rev-vdW-DF2 run on rock-salt CdTe (space group Fm-3m) finished: density of states at the Fermi level = 0.534 states/eV per atom, avg. Fermi velocity v_F = 4.973 10⁵ m/s, shear modulus (VRH average) = 20.78 GPa, VRH Young's modulus = 54.53 GPa, elastic stiffness coefficient c11 = 92.10 GPa, elastic stiffness coefficient c12 = 26.55 GPa; vs observed: CdTe (F-43m): shear modulus 14.2 GPa, Young's modulus 37.3 GPa
DFT (PBEsol) run on ordered Zr0.5Hf0.5Cu (space group No. 51), at 16 GPa (remark: doubtful: the k-mesh, or the interpolation on it, may be too coarse) finished: density of states at the Fermi level = 0.865 states/eV per atom
DFT (PBEsol) run on NiAs-type RhBi finished: density of states at the Fermi level = 0.688 states/eV per atom, avg. Fermi velocity v_F = 5.967 10⁵ m/s
DFT (PBEsol) run on Mg6BSi2 (space group P-62m) finished: density of states at the Fermi level = 0.211 states/eV per atom
r²SCAN+rVV10 run on δ-titanium(III) nitride, at 12 GPa finished: density of states at the Fermi level = 0.390 states/eV per atom, avg. Fermi velocity v_F = 7.657 10⁵ m/s
MS2 run on Ti3Co3Ge2Si (space group P-62m) finished: density of states at the Fermi level = 0.567 states/eV per atom, DOS spin polarization near E_F = 20.32 %, largest on-site spin moment = 0.336 Bohr magnetons
rev-vdW-DF2 run on SnMoSe2S2 (space group No. 187) finished: density of states at the Fermi level = 0.292 states/eV per atom
DFT (PBE) run on TaGeSi (space group I4mm) finished: density of states at the Fermi level = 0.281 states/eV per atom, avg. Fermi velocity v_F = 7.797 10⁵ m/s
DFT (PBE) run on Pt5NiGe2Si2 (space group Cm), -3% biaxial strain in the (001) plane finished: density of states at the Fermi level = 0.316 states/eV per atom
r2SCAN meta-GGA run on TiS2 (space group P63/mmc), at 4 GPa finished: density of states at the Fermi level = 0.212 states/eV per atom
DFT-LDA run on TaSnSe4 (space group No. 10) finished: density of states at the Fermi level = 0.501 states/eV per atom
DFT-LDA run on ditantalum silicide (space group No. 140), +2% biaxial strain in (100), no Poisson relaxation finished: density of states at the Fermi level = 0.543 states/eV per atom, strain energy = 19.45 meV/atom, average in-plane normal stress (+ tensile, − compressive) = 9.555 GPa
WC run on NiAs-type PtSn (space group P63/mmc), +2% uniaxial strain along [11-20], other dimensions held finished: density of states at the Fermi level = 0.400 states/eV per atom, avg. Fermi velocity v_F = 9.213 10⁵ m/s
DFT (PBE) run on FeRu3Zn2Si2 (space group No. 107) finished: density of states at the Fermi level = 0.818 states/eV per atom, DOS spin polarization near E_F = -55.57 %, largest on-site spin moment = 1.709 Bohr magnetons
vdW-DF-cx run on Ba2TiNbO6 (space group P4/mmm), +1% uniaxial strain along [100] finished: density of states at the Fermi level = 0.203 states/eV per atom, strain energy = 1.185 meV/atom, applied uniaxial stress (σ > 0 for tension) = 2.819 GPa
DFT (PBEsol) run on FeMoPBi (space group P3m1), +1.12% shear strain between [0001] and [1-100] finished: density of states at the Fermi level = 1.015 states/eV per atom, avg. Fermi velocity v_F = 2.215 10⁵ m/s, DOS spin polarization near E_F = -50.24 %, largest on-site spin moment = 1.292 Bohr magnetons, strain energy = 0.489 meV/atom, shear stress = 0.850 GPa